formula & system & theory & remark & ⁷¹Ga C_Q [MHz] \\
\hline
low-density amorphous InGaZnO₄ (4.75 g/cm³) & Ga atom (bonded to 4 O at 1.83 to 1.88 Å) (the lower in coupling of 2 such), defect-free, quenched sample 3 & HSE06 on r2SCAN geometries & such values missed their lab check; a learned potential made the glass & -9.9 \\